Computed values

## LiCu2Si(110) surface [Fm-3m], 8.0 Å slab
DFT (r2SCAN) results
mean nearest-neighbour distance: 2.430 Å
vertical distance between the film's topmost and bottommost nuclei: 7.016 Å
minimum nearest-neighbour distance: 2.390 Å

## Ta5Au(100) surface [Cmmm], 6.9 Å slab
DFT (r2SCAN) results
mean nearest-neighbour distance: 2.743 Å
vertical distance between the film's topmost and bottommost nuclei: 5.620 Å
minimum nearest-neighbour distance: 2.710 Å

## HfRhGe(10-10) surface [P-62m], 22.7 Å slab
DFT (r2SCAN) results
mean nearest-neighbour distance: 2.598 Å
vertical distance between the film's topmost and bottommost nuclei: 21.43 Å
minimum nearest-neighbour distance: 2.479 Å

## Co2PtNi2, (10-11) film, about 9 Å thick (on the ordered crystal's own axes), with Mn for the outermost Co
DFT-PBEsol results
mean nearest-neighbour distance: 2.421 Å
distance between the outermost atomic planes: 8.170 Å
nearest-neighbour distance from a substitution site to the rest of the slab: 2.433 Å